Calculated properties

Compound	Functional	Remark	Rate constant k_ex(25 °C) per path for exchange with a surface atom [s⁻¹]	Rate constant k_ex(100 °C) per path for exchange with a surface atom [s⁻¹]	Rate constant k_ex(250 °C) per path for exchange with a surface atom [s⁻¹]	Rate constant k_ex(400 °C) per path for exchange with a surface atom [s⁻¹]
a single Ru adatom on one layer of pseudomorphic Co on Cu(100)	transition-state theory on RPBE with PBEsol's prefactor	not checked against measurements; the adatom is metastable, as it's lower once it enters or rearranges the surface; the added element's arrangement is assumed; the prefactor is assumed, and may be tenfold off	71000	2.4e+06	1.3e+08	1.2e+09